Computed values

We ran r2SCAN+rVV10 on RbPO3 in Cmcm and found that its volumetric mass density is 3.04 g/cm³, its ΔE vs. competing phases is 80 meV atom⁻¹ and its cohesive energy Ec is 4.97 eV per atom.